Simulation summary

Calculations on an O vacancy with added 2 H near the interface of amorphous Al2O3 on ZnO(11-20) (0.5 Å into the amorphous Al2O3 from interface 1) with r2SCAN meta-GGA (remark: one site in one model; a lower structure may be missing; the passivant doesn't stay bonded at the defect; not checked against measurements) yield an Eb relative to 2 isolated H atoms (Eb > 0 if bound), EF at the valence band maximum of ZnO of 5.60 eV.
Calculations on oxygen vacancy with 2 incorporated hydrogen atoms near the interface of amorphous SiO2 on amorphous InGaZnO4 (3.1 Å into the amorphous InGaZnO4 from interface 2) with HISS (remark: one site in one model; not checked against measurements) yield a total binding energy with respect to 2 isolated H atoms (positive = stable), Fermi level at the a-InGaZnO4 conduction band edge of 4.50 eV.
Calculations on a near-interface O vacancy complexed with 2 H atoms at Al2O3/GaN(0001) (1.1 Å into the amorphous Al2O3 from interface 1, the Ga face, (0001), of GaN against Al2O3) with HISS (remark: one site in one model; includes a wider rearrangement of the stack; a lower structure may be missing; the passivant doesn't stay bonded at the defect; not checked against measurements) yield an Eb relative to 2 isolated H atoms (Eb > 0 if bound), EF at the valence band maximum of GaN of 7.43 eV.
With r2SCAN meta-GGA, we obtain for an O vacancy with added 2 H near the interface of orthorhombic Hf0.5Zr0.5O2(100) on amorphous Al2O3 (0.0 Å into the amorphous Al2O3 from interface 1) (remark: one site in one model; a lower structure may be missing; not checked against measurements) a −ΔE for the capture of 2 free H atoms, with q = +2 before and after capture of 5.07 eV and a binding energy (positive if bound) relative to 2 free H atoms (Fermi level at mid-gap of orthorhombic Hf0.5Zr0.5O2) of 5.07 eV.